the aqueous cleavage of the Si-H bond of SiH(OH)2-H by HF2⁻, 3 further explicit waters, etchant at 1 mol/L, associative path by ωB97M-V/SMD//B3LYP-D4 (remark: this method missed its lab check) => Gibbs energy of the reactant complex relative to the separated reactants (25 °C) 8.4 kJ/mol, Gibbs energy of the first transition state relative to the separated reactants (Si-F forms, 25 °C) 38.5 kJ/mol, Gibbs energy of the intermediate relative to the separated reactants (adduct, 25 °C) 21.7 kJ/mol, Gibbs energy of the second transition state relative to the separated reactants (Si-H breaks and H transfer, 25 °C) 53.4 kJ/mol, Gibbs energy of the product complex relative to the separated reactants (25 °C) -89.4 kJ/mol
the aqueous cleavage of the Sc-N bond of Sc(OH)F(H2O)-NHSc(OH)2(H2O) (a cluster model of ScN) by H2O2 (keeping its O-O bond), 3 further explicit waters, etchant at 1 mol/L, a path on which the metal first binds the new group by ωB97M-V/SMD//B3LYP-D4 (remark: this method missed its lab check; includes the metal's uptake of water; the metal may hold too few waters; forms with a further bridge, which can be much lower, were left out) => Gibbs energy of the reactant complex relative to the separated reactants (25 °C) -75.1 kJ/mol, Gibbs energy of the first transition state relative to the separated reactants (Sc-O forms and H transfer, 25 °C) -44.6 kJ/mol, Gibbs energy of the intermediate relative to the separated reactants (with the bond whole and a new group other than water on the metal, 25 °C) -94.7 kJ/mol, Gibbs energy of the second transition state relative to the separated reactants (Sc-N breaks and H transfer, 25 °C) -41.3 kJ/mol, Gibbs energy of the product complex relative to the separated reactants (25 °C) -152.0 kJ/mol
aqueous cleavage of the Si-N bond of Si(SiH3)2(NH2)-NHSiH3 (a cluster model of silicon-rich nitride) by F⁻, plus 3 explicit H2O, etchant conc. 1 M, proceeding associatively by ωB97M-V/C-PCM//B3LYP-D4 (remark: this method missed its lab check) => Gibbs energy of the reactant complex relative to the separated reactants (25 °C) 32.7 kJ/mol, Gibbs energy of the first transition state relative to the separated reactants (Si-F forms, 25 °C) 36.4 kJ/mol, Gibbs energy of the first intermediate relative to the separated reactants (adduct, 25 °C) 31.7 kJ/mol, Gibbs energy of the second transition state relative to the separated reactants (H transfer, 25 °C) 72.0 kJ/mol, Gibbs energy of the second intermediate relative to the separated reactants (adduct, 25 °C) 75.2 kJ/mol, Gibbs energy of the product complex relative to the separated reactants (25 °C) 11.8 kJ/mol
aqueous H₂O₂/F⁻ oxidation of the edge Si(OH)₂-Si bond on an H-terminated Si10 cage representing Si(100), extra explicit H2O: 3, etchant: 1 M and preassociated, oxidation: multistep by LC-ωPBE-D3(BJ)/SMD//B3LYP-D4 (remark: this method missed its lab check) => Gibbs energy of the reactant complex relative to the separated reactants (25 °C) -3.5 kJ/mol, Gibbs energy of the first transition state relative to the separated reactants (Si-F forms, 25 °C) 40.5 kJ/mol, Gibbs energy of the first intermediate relative to the separated reactants (adduct, 25 °C) 24.9 kJ/mol, Gibbs energy of the second transition state relative to the separated reactants (Si-Si breaks, 25 °C) 46.4 kJ/mol, Gibbs energy of the second intermediate relative to the separated reactants (with the bond broken and a new group on the center, 25 °C) 31.1 kJ/mol, Gibbs energy of the third transition state relative to the separated reactants (Si-O forms, O-O breaks and 2 H transfers, 25 °C) 105.0 kJ/mol
aqueous-phase reaction of F⁻ with SiH(SiH₃)₂-SiH₃ (Si cluster model) that breaks the Si-Si bond, extra explicit H2O: 6, etchant: 1 mol/L, pathway: direct, no adduct by ωB97M-V/SMD//B3LYP-D4 (remark: this method missed its lab check) => Gibbs energy of the reactant complex relative to the separated reactants (25 °C) 23.2 kJ/mol, Gibbs energy of the intermediate relative to the separated reactants (with the bond broken and a new group on the center, 25 °C) 99.1 kJ/mol, Gibbs energy of the second transition state relative to the separated reactants (Si-O forms and 2 H transfers, 25 °C) 114.4 kJ/mol, Gibbs energy of the product complex relative to the separated reactants (25 °C) -22.1 kJ/mol
H₃PO₄-assisted aqueous reaction Si(OH)₃-OSi(NH₂)₃ + H2O (Si–O cleavage, Si oxynitride cluster model), plus 3 explicit H2O, etchant conc. 1 M, proceeding associatively by ωB97M-V/SMD//B3LYP-D4 (remark: this method missed its lab check) => Gibbs energy of the reactant complex relative to the separated reactants (25 °C) -19.1 kJ/mol, Gibbs energy of the first transition state relative to the separated reactants (Si-O forms and 2 H transfers, 25 °C) 41.5 kJ/mol, Gibbs energy of the first intermediate relative to the separated reactants (adduct, 25 °C) 32.6 kJ/mol, Gibbs energy of the second intermediate relative to the separated reactants (adduct, 25 °C) 62.1 kJ/mol, Gibbs energy of the product complex relative to the separated reactants (25 °C) -6.0 kJ/mol
reaction in which H₂O₂ in water oxidizes the gallium–phosphorus bond of the GaP model cluster Ga(OH)₂(H₂O)-PH₂, 1 mol L⁻¹ etchant, stepwise oxidation mechanism, no extra explicit waters by ωB97M-V/C-PCM//B3LYP-D4 (remark: this method missed its lab check; includes the metal's uptake of water; the metal may hold too few waters) => Gibbs energy of the reactant complex relative to the separated reactants (25 °C) 3.3 kJ/mol, Gibbs energy of the first transition state relative to the separated reactants (Ga-O forms, Ga-O breaks and H transfer, 25 °C) 60.3 kJ/mol, Gibbs energy of the first intermediate relative to the separated reactants (with the bond whole and a new group other than water on the metal, 25 °C) 7.0 kJ/mol, Gibbs energy of the second transition state relative to the separated reactants (3 H transfers, 25 °C) 93.2 kJ/mol, Gibbs energy of the second intermediate relative to the separated reactants (with the bond whole and a new group other than water on the metal, 25 °C) 21.5 kJ/mol, Gibbs energy of the product complex relative to the separated reactants (25 °C) -352.9 kJ/mol
reaction of SiH(OH)₂–GeH₃ (model compound for SiGe) with HF and the H₃O⁺ ion that cleaves the Si–Ge linkage in water, 3 additional explicit water molecules, 1 M preassociated etchant, associative pathway by PBE0-D3(BJ)/SMD//B3LYP-D4 (remark: this method missed its lab check) => Gibbs energy of the reactant complex relative to the separated reactants (25 °C) 19.9 kJ/mol, Gibbs energy of the first transition state relative to the separated reactants (Si-F forms and H transfer, 25 °C) 72.2 kJ/mol, Gibbs energy of the first intermediate relative to the separated reactants (adduct, 25 °C) 50.9 kJ/mol, Gibbs energy of the second transition state relative to the separated reactants (Si-Ge breaks, 25 °C) 79.3 kJ/mol, Gibbs energy of the second intermediate relative to the separated reactants (with the bond broken and a new group on the center, 25 °C) 57.2 kJ/mol, Gibbs energy of the product complex relative to the separated reactants (25 °C) -79.9 kJ/mol
rupture of the Si–N linkage upon H₂F₃⁻ attack on Si(NH₂)F₂–N(SiH₃)₂ (a molecular model of silicon nitride) in aqueous media, plus 3 explicit H2O, etchant conc. 1 M, proceeding associatively by PBE0-D3(BJ)/SMD//B3LYP-D4 (remark: this method missed its lab check) => Gibbs energy of the reactant complex relative to the separated reactants (25 °C) 27.8 kJ/mol, Gibbs energy of the first transition state relative to the separated reactants (Si-F forms and H transfer, 25 °C) 38.4 kJ/mol, Gibbs energy of the first intermediate relative to the separated reactants (adduct, 25 °C) -4.8 kJ/mol, Gibbs energy of the second intermediate relative to the separated reactants (adduct, 25 °C) -28.3 kJ/mol, Gibbs energy of the third transition state relative to the separated reactants (Si-F forms and H transfer, 25 °C) -8.1 kJ/mol, Gibbs energy of the third intermediate relative to the separated reactants (adduct, 25 °C) -58.5 kJ/mol
aqueous cleavage of the Si-O bond of Si(OH)2-O in the ring Si(OH)2O(SiH2O)3 (a cluster model of SiO2) by two HF, 3 additional explicit water molecules, 1 M preassociated etchant, associative pathway by ωB97M-V/SMD//B3LYP-D4 (remark: this method missed its lab check) => Gibbs energy of the reactant complex relative to the separated reactants (25 °C) 28.4 kJ/mol, Gibbs energy of the first transition state relative to the separated reactants (Si-F forms, 25 °C) 50.1 kJ/mol, Gibbs energy of the first intermediate relative to the separated reactants (adduct, 25 °C) 49.7 kJ/mol, Gibbs energy of the second intermediate relative to the separated reactants (adduct, 25 °C) 17.0 kJ/mol, Gibbs energy of the third transition state relative to the separated reactants (Si-O breaks and 4 H transfers, 25 °C) 53.6 kJ/mol, Gibbs energy of the product complex relative to the separated reactants (25 °C) 13.2 kJ/mol
hydrolysis of the Al–N bond in the AlN cluster model Al(NH₂)₂(NH₃)-NHAl(NH₂)₂(NH₃) by H2O in aqueous solution, +3 explicit H2O, pure H2O, hydrolysis by ωB97M-V/C-PCM//B3LYP-D4 (remark: this method missed its lab check; includes the metal's uptake of water; the metal may hold too few waters; forms with a further bridge, which can be much lower, were left out) => Gibbs energy of the reactant complex relative to the separated reactants (25 °C) -169.5 kJ/mol, Gibbs energy of the transition state relative to the separated reactants (Al-N breaks, 25 °C) -138.0 kJ/mol, Gibbs energy of the product complex relative to the separated reactants (25 °C) -192.9 kJ/mol
H₃O⁺-assisted aqueous hydrolysis of the Ge-O bond in the Ge silicate cluster GeF₃-OSi(OH)₃, plus 3 explicit H2O, etchant conc. 1 M, proceeding associatively by ωB97M-V/C-PCM//B3LYP-D4 (remark: this method missed its lab check) => Gibbs energy of the reactant complex relative to the separated reactants (25 °C) 51.1 kJ/mol, Gibbs energy of the first transition state relative to the separated reactants (Ge-O forms and H transfer, 25 °C) 44.6 kJ/mol, Gibbs energy of the first intermediate relative to the separated reactants (adduct, 25 °C) 20.0 kJ/mol, Gibbs energy of the second transition state relative to the separated reactants (Ge-O forms, 25 °C) 23.8 kJ/mol, Gibbs energy of the second intermediate relative to the separated reactants (adduct, 25 °C) 4.4 kJ/mol, Gibbs energy of the third intermediate relative to the separated reactants (adduct, 25 °C) -2.4 kJ/mol
HF₂⁻-mediated cleavage of the Si-O bond of Si(OH)₃-OH in water, plus 2 explicit H2O, etchant conc. 1 M, proceeding associatively by PBE0-D3(BJ)/SMD//B3LYP-D4 (remark: this method missed its lab check) => Gibbs energy of the reactant complex relative to the separated reactants (25 °C) -0.7 kJ/mol, Gibbs energy of the first transition state relative to the separated reactants (Si-F forms, 25 °C) 47.5 kJ/mol, Gibbs energy of the intermediate relative to the separated reactants (adduct, 25 °C) 27.7 kJ/mol, Gibbs energy of the second transition state relative to the separated reactants (Si-O breaks and H transfer, 25 °C) 46.3 kJ/mol, Gibbs energy of the product complex relative to the separated reactants (25 °C) -8.9 kJ/mol
the aqueous cleavage of the In-O bond of InCl2(H2O)-OIn(OH)2(H2O) (a cluster model of In2O3) by water, 3 further explicit waters, in pure water, hydrolysis by ωB97M-V/SMD//B3LYP-D4 (remark: this method missed its lab check; includes the metal's uptake of water; the metal may hold too few waters; forms with a further bridge, which can be much lower, were left out) => Gibbs energy of the reactant complex relative to the separated reactants (25 °C) -52.9 kJ/mol, Gibbs energy of the transition state relative to the separated reactants (In-O breaks, 25 °C) -15.1 kJ/mol, Gibbs energy of the product complex relative to the separated reactants (25 °C) -29.1 kJ/mol
aqueous cleavage of the Si-N bond of SiCl(OH)2-NHSiH3 (a cluster model of nitride with leftover Cl) by H2F3⁻, plus 3 explicit H2O, etchant conc. 1 M, proceeding associatively by LC-ωPBE-D3(BJ)/SMD//B3LYP-D4 (remark: this method missed its lab check) => Gibbs energy of the reactant complex relative to the separated reactants (25 °C) 12.9 kJ/mol, Gibbs energy of the first transition state relative to the separated reactants (Si-F forms and H transfer, 25 °C) 41.0 kJ/mol, Gibbs energy of the first intermediate relative to the separated reactants (adduct, 25 °C) 9.7 kJ/mol, Gibbs energy of the second transition state relative to the separated reactants (H transfer, 25 °C) 22.0 kJ/mol, Gibbs energy of the second intermediate relative to the separated reactants (adduct, 25 °C) -8.3 kJ/mol, Gibbs energy of the third transition state relative to the separated reactants (Si-N breaks, 25 °C) 5.2 kJ/mol
aqueous SiF₃-C(SiH₃)₃ + F⁻ reaction (Si-C cleavage, SiC or SiCO cluster model), plus 3 explicit H2O, etchant conc. 1 M, proceeding associatively by LC-ωPBE-D3(BJ)/SMD//B3LYP-D4 (remark: this method missed its lab check) => Gibbs energy of the reactant complex relative to the separated reactants (25 °C) 38.9 kJ/mol, Gibbs energy of the first intermediate relative to the separated reactants (adduct, 25 °C) -9.4 kJ/mol, Gibbs energy of the second transition state relative to the separated reactants (Si-O forms, 25 °C) 6.8 kJ/mol, Gibbs energy of the second intermediate relative to the separated reactants (adduct, 25 °C) 1.9 kJ/mol, Gibbs energy of the third intermediate relative to the separated reactants (with the bond broken and a new group on the center, 25 °C) 77.6 kJ/mol, Gibbs energy of the fourth transition state relative to the separated reactants (3 H transfers, 25 °C) 78.7 kJ/mol